First-principles data

Within r2SCAN meta-GGA, the Mo1 N2 V1(10-10) surface (P-3m1, #164) (9.6 Å film) is found to have a surface energy of 2.26 J/m2.
Within DFT (PBEsol), the C1 N2 Nb2 Ti1(010) surface (Imm2, #44) (4.3 Å film) is found to have a surface energy of 1.69 J/m2.
the Ge2 S1 Te1(010) surface (Cm, #8) (8.0 Å film) was studied in DFT (PBEsol), where its surface energy equals 0.30 J/m2.
the Si2 Ti1 Zr1(010) surface (Pmc21, #26) (15.5 Å film) was studied in RPBE (remark: doubtful: it includes the strain energy of another functional's geometry), where its surface energy equals 2.09 J/m2.